First-principles data

Compound	System	Method	Remark	Result
single gas-phase pair of neutral P and Ar atoms	zero of energy at infinitely separated atoms, lowest electronic state obtained	scalar-relativistic LDA	not checked against measurements	interaction energy ΔE_int at 0.15 Å 9664.3 eV; interaction energy ΔE_int at 0.2 Å 5556.7 eV; interaction energy ΔE_int at 0.25 Å 3499.5 eV; interaction energy ΔE_int at 0.3 Å 2388.3 eV; interaction energy ΔE_int at 0.35 Å 1730.0 eV; interaction energy ΔE_int at 0.4 Å 1235.0 eV
Ru(0001) with 1.0 O/nm² on the terrace	etch step *RuO + *O → RuO2(g) (the Ru is an adatom, and takes O from the terrace), in-plane supercell area: 1.01 nm2	rev-vdW-DF2//r2SCAN+rVV10	not checked against measurements; a higher saddle may lie on the way; a structure isn't fully relaxed; its electronic state is in doubt; the open-shell product is less sure; the saddle may be that of another motion	effective activation energy Ea,eff (largest uphill climb from any state to a later one, desorption included) 5.18 eV